First-principles data

tetragonal Hf₂GeSiO₈ [I4̄m2] | DFT-HSE06 | calculated widest gap in the density of states around E_F: 6.784 eV | calculated gap between the highest occupied and lowest unoccupied levels: 6.784 eV
zinc-blende CdSe [F-43m], neutral Cd vacancy, 32-atom cell | DFT-PBEsol (remark: doubtful: the moment doesn't fit the electron count, so bands are partly filled on this k-mesh) | calculated widest gap in the density of states around E_F: 0.621 eV | calculated gap between the highest occupied and lowest unoccupied levels: 0.000 eV; vs experimental value: undoped CdSe (sphalerite, F-43m): band gap 1.7 eV (300 K, direct)
Zn2TiO4 [P4322], Au substituting for Zn (6-fold site), 1 in 8 | DFT-r2SCAN | calculated widest gap in the density of states around E_F: 0.312 eV | calculated gap between the highest occupied and lowest unoccupied levels: 0.200 eV; vs experimental value: undoped Zn2TiO4 (cubic inverse spinel, Fd-3m): optical gap 3.44 eV (direct Tauc plot, phase assigned within multiphase powder, diffuse reflectance Tauc plot)
hexagonal Bi₂Si₃O₉ [P6₃/m], substitutional Pb impurity at the Bi site, site fraction 1/4 | DFT-PBEsol (remark: doubtful: the moment doesn't fit the electron count, so bands are partly filled on this k-mesh) | calculated widest gap in the density of states around E_F: 2.965 eV | calculated gap between the highest occupied and lowest unoccupied levels: 0.000 eV
trigonal InGa₃Al₂N₆ [P3m1], neutral antisite Al on the Ga sublattice (site 1 of 3), 36 atoms/cell | WC | calculated widest gap in the density of states around E_F: 1.072 eV | calculated gap between the highest occupied and lowest unoccupied levels: 1.072 eV
W4S5Te3 [Pm] | HSE06@PBE | calculated widest gap in the density of states around E_F: 0.646 eV | calculated gap between the highest occupied and lowest unoccupied levels: 0.646 eV
rhombohedral Zn₂SSe [R3m] | DFT-r2SCAN | calculated widest gap in the density of states around E_F: 2.094 eV | calculated gap between the highest occupied and lowest unoccupied levels: 2.094 eV
monoclinic In₃Al₂As₅ [Cm] | TPSS | calculated widest gap in the density of states around E_F: 0.616 eV | calculated gap between the highest occupied and lowest unoccupied levels: 0.616 eV